DFT results

We ran MEAM (force field) on orthorhombic MnFeCo3Ni3 in Cccm (-2% equibiaxial strain in (001)) and found that its volume is 11.1 Å3/atom.

We ran r²SCAN on orthorhombic VCo2 in Immm (with the lattice vectors of VPt2) (remark: doubtful) and found that its bulk elastic modulus is 42 GPa.

We ran SevenNet-l3i5 (machine-learned potential) on monoclinic Tl2PbZn2S4 in C2/m and found that its lowest optical phonon frequency at Γ (imaginary shown as negative) is 16.95 cm⁻¹.

We ran r²SCAN on Ir4AgCu in Amm2 and found that its θ_D from elastic constants is 308.8 K.

We ran LAK on tetragonal HfTiAg in P4/mmm (remark: doubtful: it includes the strain energy of another functional's geometry) and found that its formation enthalpy is 0.06 eV per atom.

We ran PET-OMAD-S (machine-learned potential) on orthorhombic Ba2La2S5 in Ima2 and found that its formation enthalpy is -1.95 eV per atom.

We ran EAM (force field) on orthorhombic Ti6W5Al in Immm and found that its volume is 16.8 Å3/atom.

When trigonal ordered Mg0.375Hg0.125Zn0.5Se in P3m1 is calculated with HSE, the a is 4.135 Å, the c lattice constant is 27.10 Å, the theoretical density is 4.828 g/cm3, the average nearest-neighbor distance is 2.506 Å, the min. Zn–1NN distance is 2.469 Å and the longest center-to-vertex distance in the Zn coordination polyhedron is 2.513 Å.